First-principles data

r2SCAN+rVV10 predicts that the reaction O-H* + MgCp2 → O-Mg(C5H5)* + CpH (first ligand exchange) on hydroxylated monoclinic-phase ZrO2(-111) at 4.5 bridging OH per nm² (1.33 nm² cell) has a Hirshfeld charge of the reacting Mg atom (at the transition state) of 0.42 e.